Computed values

a LuTaOs2(111) slab in Fm-3m was studied in r2SCAN+rVV10, where its surface energy equals 3.19 J/m².
a Li2In4GaAlSb4Te4(100) slab in P-42m was studied in r2SCAN+rVV10, where its surface energy equals 0.66 J/m².
a Ni11CuB12(42-1) slab in Cm (spin-unpolarized) was studied in DFT (r2SCAN), where its surface energy equals 1.59 J/m².
Within DFT (r2SCAN), a Tb2ZnS4(001) slab in Pnma is found to have a surface energy of 0.72 J/m².
The (001) surface of W2Al3Si in C2221 was studied in DFT (r2SCAN), where its surface energy equals 2.08 J/m².
Within DFT (r2SCAN), a MnFeAl4(110) slab in P4/mmm is found to have a surface energy of 1.47 J/m².
a skutterudite Rh2Ge3Se3(10-14) slab was studied in r2SCAN+rVV10, where its surface energy equals 1.24 J/m².
Within DFT (r2SCAN), a LaY3Hf2Ta2N10(113) slab in Amm2 is found to have a surface energy of 1.43 J/m².
a HgZnGe2P4(100) slab in I-42m was studied in DFT (r2SCAN), where its surface energy equals 0.70 J/m².
a Ca5Au2Pb4(120) slab in Pbam was studied in DFT (r2SCAN), where its surface energy equals 0.71 J/m².
Within r2SCAN+rVV10, a TiCoGa5(102) slab in P4/mmm (spin-unpolarized) is found to have a surface energy of 1.40 J/m².
a Sr2PbSnTe4(0001) slab in R-3m was studied in DFT (r2SCAN), where its surface energy equals 0.26 J/m².